Computed values

*CH₃CCHC(CH₂)O → *CH₃CCHCCH₂ + *O on the Ni/Si-terminated NiSi(111) facet / rev-vdW-DF2 / C–O distance in the transition state, breaking bond: 2.30 Å / imaginary frequency of the transition state (magnitude, rigid slab): 194 cm-1 / net Bader charge of the adsorbate at the transition state: -2.43 e / zero-point energy correction to the forward activation energy: -0.08 eV
InGaZnO4 (P2/m), Hf on In's site next to a vacancy of Zn, Ga and Zn ordered in rows, charge 0, spin 1/2, on the In site with 6 O at a mean 2.19 Å, about C1 symmetry, nucleus: In with 6 O at 2.11 to 2.24 Å, 4.75 Å from the atom with the most spin / HSE06 hybrid DFT (remark: this charge is never the stable one; the sign means little, as η is near 1) / e²Qq/h of ¹¹⁵In: 176 MHz / asymmetry parameter η: 0.97
wurtzite AlN doped with Si (6.25% of cation sites), charge-compensated by cation vacancies (2.08% of cation sites), (0001)-oriented film at -1% biaxial strain, single Al₄₄Si₃N₄₈ special quasirandom structure / r2SCAN meta-GGA (remark: not checked against measurements) / longitudinal acoustic velocity along c (open circuit): 11.31 km/s
monoclinic (P21/c) HfO2 with Nb on 3.12% of the cation sites and N on 1.56% of the anion sites, stress-free, one quasi-random Hf31NbO63N cell / DFT (PBEsol) (remark: not checked against measurements) / calculated band gap (counting any defect levels): 3.29 eV
gas-phase reaction TaCl4(acac) → TaCl4 + acac, acac: acetylacetonato / r2SCAN-D4//PBE0-D3(BJ) (remark: not checked against measurements) / bond dissociation enthalpy at 298 K: 414.1 kJ mol⁻¹
a-Si₃N₄ surface bearing 4.3 NH₂ groups and 4.3 NH groups per nm², reaction [CHO2]* + Hf(NMe2)4 → NMe2* + [CHO2]Hf(NMe2)3 (Hf(NMe2)4 = tetrakis(dimethylamido)hafnium) at a full inhibitor layer of HCOOH (bound by HCOOH + NH2* → CHO2* + NH3; 4.3 per nm²), less one molecule per cell,, slab cell with a surface area of 1.16 nm² / HSE06-D3(BJ)//r2SCAN+rVV10 (remark: not checked against measurements; an unconfirmed saddle; its edge-sharing tetrahedra may be unusually reactive; one patch of a glass that a learned potential made; the slab has a lower form) / ETS relative to the separated reactants: -0.02 eV / reaction barrier from the adsorbed state: 1.10 eV
amorphous SiBCN network in which 8% of the atoms are hydrogen (simulation cell Si₂₈B₂₄N₅₄C₈H₁₀), one H2O molecule, at rest in the deepest energy well of a single cell, centered 1.89 Å from the closest atom of the undisturbed matrix, with a closest contact of 1.59 Å between O and B / r2SCAN+rVV10 (remark: the glass is a bond-switching model; for the intact gas, which may also react with the glass) / 7th highest harmonic vibrational wavenumber of the guest in the rigid glass: 480 cm-1 / 8th highest harmonic vibrational wavenumber of the guest in the rigid glass: 370 cm-1 / 9th highest harmonic vibrational wavenumber of the guest in the rigid glass: 300 cm-1
HfO₂ (monoclinic, (001) orientation) on SiO₂ (amorphous), O atom (bonded to 3 Hf at 2.04 to 2.14 Å; 6.0 Å into the monoclinic HfO2 from the interface) in a stack / HSE06 ΔSCF (remark: atoms' shifts narrowly missed their lab check; one small model of the interface) / O 1s BE shift vs. the mean BE inside m-HfO₂: -0.22 eV